First-principles data

Formula, Space group, System, Theory, Remark, Result
2H-MoS₂, -, "Hᵢ-V(Mo) pair, 2H polytype, at the measured lattice, charge -3, Cs symmetry, local vibrational mode: the highest of 3, mainly a stretch of S-H", r2SCAN meta-GGA, the structure may be metastable in r2SCAN, v = 0 → 1 transition wavenumber in this mode's one-dimensional anharmonic potential 2435 1/cm; ν_anh(0→2) 4745 1/cm; anharmonically corrected fundamental band position after H-to-D exchange 1773 1/cm; anharmonic H/D frequency ratio 1.374; relative anharmonic correction to the harmonic frequency -4.8 %
monoclinic HfO₂, #14, "W(Hf)-Ba(Hf) pair, charge -2, spin 1, about C1 symmetry, nucleus: Hf with 7 O at 2.04 to 2.24 Å, 3.35 Å from the atom with the most spin", DD-PBE0 on HSE06 geometries, hardly checked against measurements for such a metal; the isotropic part lacks core polarization, A_iso(¹⁷⁷Hf) 9.04 MHz; axial part (A∥ − A_iso)/2 of the ¹⁷⁷Hf hyperfine tensor 0.26 MHz
"In-Ga-Zn oxide (amorphous, 4:1:1 metal atomic ratio)", -, "O atom (neighbours In at 2.09 Å (which has 4 O), In at 2.14 Å (5 O), In at 2.19 Å (5 O), In at 2.29 Å (6 O); 2.28 Å from the defect) at an O vacancy (charge +2; the missing O was bonded to 4 In; nearest metals In at 2.2 Å, In at 2.4 Å, In at 2.5 Å, In at 2.7 Å and In at 3.6 Å)", r2SCAN with a full core hole, such values missed their lab check; a learned potential made the glass, "O K-edge XANES onset shift (same atom, with defect minus without) -0.01 eV; defect-induced shift of the same atom's O K-edge absorption centroid -0.04 eV"
gaseous Pt(O2CH), -, name: (formato)platinum, binary-encounter-Bethe (BEB) theory on G0W0 levels//ωB97X-D3(BJ), not checked against measurements, total electron-impact ionization cross section Q_ion(10 eV) 0.235 Å²; total electron-impact ionization cross section Q_ion(12 eV) 1.14 Å²; total electron-impact ionization cross section Q_ion(15 eV) 2.84 Å²; total electron-impact ionization cross section Q_ion(20 eV) 5.50 Å²; total electron-impact ionization cross section Q_ion(30 eV) 9.15 Å²; total electron-impact ionization cross section Q_ion(50 eV) 12.2 Å²
cod* -> cyclo[CCH₂CH₂CHCHCH₂CH₂CH]* + H* on iridium (100), -, "cod: 1,5-cyclooctadiene", RPBE//rev-vdW-DF2, not checked against measurements, reaction energy with each species adsorbed separately -0.06 eV
amorphous In-Ga-Zn oxide (In:Ga:Zn = 1:1:4), -, "Zn atom (neighbours O at 2.00, 2.02 and 2.03 Å; H at 1.64 Å; nearest metal Zn at 2.86 Å; 1.64 Å from the defect) at interstitial H (charge -1; as H on metal; nearest metals Zn at 1.6 Å, Zn at 1.8 Å, Zn at 2.7 Å, Zn at 3.0 Å and Ga at 3.1 Å)", HSE06 ΔSCF on r2SCAN geometries, "not checked against measurements; a learned potential made the glass; usually not the lowest form at this charge; without the cell's charged background, about 0.2 eV higher per unit of positive charge", Zn 2p core-level shift (CLS) from the mean Zn binding energy in the pristine film -0.09 eV
bare monoclinic ZrO2(001), -, "ordered monolayer of the phosphonic acid C12H27O3P (R-PO(OH)2 → RPO3H* + H*, R = dodecyl, H* on a surface anion), 3.73 molecules per nm², 1 per cell", rev-vdW-DF2, this kind of calculation missed its lab check; such changes were mostly too negative; the surface may rebuild to a lower form; includes a rearrangement of the surface, coating-induced work function change Δφ from the vacuum level shift under flat-band conditions -1.28 eV
the first transition state in the aqueous oxidation of the Ge-Si bond of Ge(SiH3)2(OH)-SiH3 (a cluster model of SiGe) by H2O2 with F⁻, -, "3 further explicit waters, etchant at 1 mol/L, its parts already together, multistep oxidation; at this point: Si-F forms", B3LYP-D4/C-PCM, -, r(Ge–Si_leaving) 2.429 angstrom; abs(ν_imag) 74 1/cm
the aqueous cleavage of the Ge-O bond of Ge(OH)3-OSiH3 (a cluster model of SiGe's oxide) by HF, -, "6 further explicit waters, etchant at 1 mol/L, associative path", ωB97M-V/SMD//B3LYP-D4, this method missed its lab check, "electronic energy ΔE of the prereaction complex referenced to the free reactants -55.5 kJ/mol; electronic energy ΔE of the first TS (formation of the germanium-fluorine bond) with the isolated reactants as zero -42.8 kJ/mol; electronic energy of INT1 (adduct) relative to the isolated reactants -70.0 kJ/mol; ΔE(TS2, 2 H transfers) relative to separated reactants -49.6 kJ/mol; electronic energy ΔE of intermediate 2 (adduct) referenced to the free reactants -57.9 kJ/mol; third-step (Ge–O bond scission) transition-state electronic energy relative to the reactants at infinite separation -47.8 kJ/mol"
In-Ga-O in the amorphous phase (In:Ga at. ratio 1:1), -, "Ga atom (bonded to 4 O at 1.83 to 1.88 Å) (the highest in coupling of 3 such), quenched sample no. 8, free of defects", r2SCAN meta-GGA, such values missed their lab check; a learned potential made the glass, nuclear quadrupole coupling constant C_Q of ⁷¹Ga 30.9 MHz; asymmetry η_Q of the quadrupole coupling tensor 0.06
cubic Cu, #225, "cleavage through a sheet of Mn on Cu sites in the (111) plane, Mn coverage 6.03 atoms nm⁻² or 1 per 3 primitive 1×1 cells, no net cell charge, cleavage through a 2.06 Å interlayer gap", RPBE on rescaled r2SCAN geometries, not checked against measurements, relaxed work of separation W_sep (both surfaces combined) 2.31 J m⁻²
aqueous conversion of [Sn(OH)₄(H₂O)₂] and C₁₀H₁₆N₂O₈ into [Sn(C₁₀H₁₂N₂O₈)(H₂O)₂] with elimination of 4 H₂O, -, "ligand, in any protonation state: ethylenediaminetetraacetate", ωB97M-V/SMD//B3LYP-D4 with no outer waters, "not checked against measurements, and ωB97M-V/SMD's mean absolute error on binding constants is 9.3 log units", common logarithm of the reaction equilibrium constant at 25 °C 24.3; Δ_rG⦵(25 °C) -138.6 kJ/mol
bixbyite In2O3, Ia-3, "Te on O's site, net spin 1 μB at charge +1 and 0 μB at charge 0", HSE06 hybrid DFT, one charge is never the lowest (negative U); the host also self-traps holes; such energies were too low in their lab check, vertical emission energy for radiative hole capture at charge state 0 1.06 eV
α-GaN, -, "Fᵢ-Mn(Ga) pair, charge state +1, S = 1, approximately Cs symmetry", DD-PBE0 on HSE06 geometries, may be spin-contaminated, net spin magnetization summed over all F sites 0.00 electrons; net spin magnetization summed over all Ga sites 0.08 electrons; net spin magnetization summed over all Mn sites 2.53 electrons; net spin magnetization summed over all N sites -0.61 electrons
"(Sc, Mo)-codoped t-ZrO₂ (P42/nmc) with dopants on 12.5% and 6.25% of cation sites, respectively", -, "zero stress, one Zr₂₆Sc₄Mo₂O₆₄ special quasirandom structure (SQS)", HSE06 hybrid DFT, not checked against measurements, mean optical dielectric constant 4.74
alpha-quartz SiO₂, #154, "S(O)-Hf(Si) pair, charge +1, spin 1/2, about C1 symmetry, nucleus: S with 1 Si at 2.13 Å and 1 Hf at 2.74 Å, part of the defect and with the most spin", HSE06 hybrid DFT, the isotropic part lacks core polarization, isotropic ³³S hyperfine constant 19.8 MHz; dipolar part T of the ³³S hyperfine tensor (A∥ = A_iso + 2T) 84.0 MHz
interstitial Ga near the a-HfO₂/a-In₃GaZn₂O₈ interface, -, "0.0 Å into the amorphous In3GaZn2O8 from interface 2, bonded to 4 O at charge +3, bonded to 1 Ga + 3 O at charge +1", HSE06 hybrid DFT, one site in one model, "total spin magnetization in charge state +2 1 μ_B; nearest-neighbor distance of the Ga atom, to O, charge state +2 1.866 angstrom; IAO charge on the gallium atom (q = +2) 0.69 e; maximum Hirshfeld spin moment on a single atom (Ga), charge state +2 0.39 μ_B"
hexagonal WC, #187, "P trapped at a vacancy of W, P coordinated by 3 C and 1 W, vacancy formation energy included, P referenced to P2 gas and removed W to elemental W", PBEsol on rescaled r2SCAN geometries, not checked against measurements, energy of solution ΔE_sol (ZPE not included) 4.28 eV; solution energy including r2SCAN zero-point energy 4.31 eV
amorphous Ga-Zn oxide (Ga:Zn = 1:5), -, "Ga atom (bonded to 4 O; 3.20 Å from the defect) at an O vacancy (charge +2; the missing O was bonded to 1 Ga and 3 Zn; nearest metals Zn at 2.2 Å, Zn at 2.4 Å, Zn at 2.8 Å, Ga at 2.9 Å and Ga at 3.1 Å)", HSE06 on r2SCAN geometries, such values missed their lab check; a learned potential made the glass; includes a lasting rearrangement of the glass, nuclear quadrupole coupling constant C_Q of ⁷¹Ga 18.4 MHz
atomic H adsorbed on Mo(110) precovered with 1.7 PhMe per nm², -, 1.75 nm² cell, rev-vdW-DF2, this method missed its lab check on clean surfaces; the search may have missed a lower arrangement of the layer; the clean surface's cell may differ in width, change in adsorption energy relative to the clean surface (positive = weaker binding) -0.02 eV
In-Ga-O in the amorphous phase (In:Ga at. ratio 1:2), -, "O atom (bonded to 2 In and 1 Ga; 3.04 Å from the defect) at an O vacancy holding two H (charge +2; as one H on metal and a hydroxyl; the missing O was bonded to 2 In and 1 Ga; nearest metals Ga at 1.9 Å, In at 2.7 Å, Ga at 3.0 Å, Ga at 3.2 Å and In at 3.4 Å)", HSE06 on r2SCAN geometries, such values missed their lab check; a learned potential made the glass, ¹⁷O C_Q 6.17 MHz
β-Si₃N₄(0001) covered with NH₂ (6.0 nm⁻²) and NH (6.0 nm⁻²), -, "band of the rock of CH3 bonded to N (the 3rd highest in wavenumber of 3 such; 4 modes per cell) at the reacting site before the step N-Hf(NH2)(NMe2)2* + NH3 → N-Hf(NH2)2(NMe2)* + HNMe2 (earlier: Hf(NMe2)4 binds at N-H and loses NMe2 as HNMe2, then NH3 replaces the grafted group's NMe2 with NH2, releasing HNMe2), simulation cell of 1.5 nm²", GGA-PBEsol, not checked against measurements, IR intensity per cell with the field normal to the surface 0.9 km/mol
Ga-Zn-O in the amorphous phase (Ga:Zn at. ratio 1:2), -, "Zn atom (bonded to 3 O at 1.83 to 1.94 Å), quenched sample no. 4, free of defects", HSE06 on r2SCAN geometries, such values missed their lab check; a learned potential made the glass, ⁶⁷Zn C_Q 54.1 MHz
Zr(N(CH3)2)3Cp adsorbed on Al-terminated D023-ZrAl3(110), -, -, r2SCAN+rVV10//rev-vdW-DF2, the same calculation in rev-vdW-DF2 missed its lab check, "E_form vs. Zr(N(CH₃)₂)3Cp(g) -1.84 eV; formation energy referenced to solid Zr and gas-phase CH₄, NH₃ and H₂ 8.59 eV"